Computed values

AgAl5 [P-3m1]
functional: DFT-r2SCAN
unscreened plasma energy of the conduction electrons: 8.74 eV
minimum principal-axis bare plasma energy ħω_p,min: 7.73 eV
lowest plasmon energy: 15.49 eV
−ε_1/ε_2 at 633 nm: 1.2
solar absorptance of an opaque sample: 13 %
visible transmittance T_vis at a film thickness of 10 nm: 9 %

PrPS4 [I41/acd, No. 142]
functional: DFT-r2SCAN
conduction-band effective mass parallel to the ab plane: 2.6 m₀
conduction-band effective mass along c: 1.8 m₀

intermetallic AgZnAl6 [Amm2, No. 38]
functional: DFT-r2SCAN
wavelength at the reflectance minimum: 540 nm
minimum reflectance of the dip: 81 %

CuMn2InSe4 [I-42m]
functional: r2SCAN+rVV10
band-gap shift per unit pressure: 52.2 meV/GPa
calculated dE_g/d ln V: -3.08 eV
calculated volume deformation potential of the minimum direct band gap: -3.12 eV
logarithmic derivative of the magnetic moment with respect to volume: 0.23
B: 59.0 GPa

Sr3YPt8 [R3m]
functional: DFT-r2SCAN
mean atoms-in-molecules (AIM) charge on Sr: 1.36 e
mean atoms-in-molecules (AIM) charge on Y: 1.82 e
mean atoms-in-molecules (AIM) charge on Pt: -0.74 e

Sc2HfTaN4 [P2/m]
functional: DFT-r2SCAN
calculated SOC-corrected band gap: 0.00 eV

TlPb2BrCl4 [C2/m, No. 12]
functional: r2SCAN+rVV10 shifted to the HSE06 gap
refractive index (589 nm, 15° from c): 2.22
index of refraction along b at a wavelength of 589 nm: 2.32
index of refraction at 35° to the a-axis for a wavelength of 589 nm: 2.33

intermetallic Cu4Zn3Ga2 [R-3m, No. 166]
functional: DFT-r2SCAN
Cu 3d contribution to N(E_F) in states per eV per Cu atom: 0.072
Zn 3d contribution to N(E_F) in states per eV per Zn atom: 0.007
Ga 4s contribution to N(E_F) in states per eV per Ga atom: 0.064
Ga 4p contribution to N(E_F) in states per eV per Ga atom: 0.35